1. C4Ge2SiSn (I-4): PET-OMat-S (machine-learned potential) mixing enthalpy with respect to I-4 SnGe6Si and I-4 SnC6Si -154.0 meV atom⁻¹